DFT results

Compound; Space group; Theory; Result
Th2Re2O11; I4/mmm; DFT-r2SCAN; cell volume per atom 15.8 Å³ per atom
LiBaPb2MgF9; Cm; DFT-HSE06; ΔHf -3.10 eV per atom
PbSb2O6-type SrSb2O6; P-31m; DFT-r2SCAN; "theoretical density 5.42 g/cm³; cohesive energy Ec 4.74 eV per atom"
CrSI; Pmmn, #59; r2SCAN+rVV10; cell volume per atom 25.6 Å³ per atom